{"compound": "rearranged form of bare C54-TiSi2(001), after adsorbing 7.7 H per nm²", "system": "1.57 nm² surface cell", "method": "r2SCAN+rVV10", "remark": "a rebuilt layer, which a real surface needn't reach; from a provisional projection", "mean ICOHP of the intact back bonds to Si, Ti before the modification (surface Si bonded to 1 H of the added atoms) [eV]": -2.45, "mean ICOHP of the intact back bonds to Si, Ti after the modification (surface Si bonded to 1 H of the added atoms) [eV]": -2.04}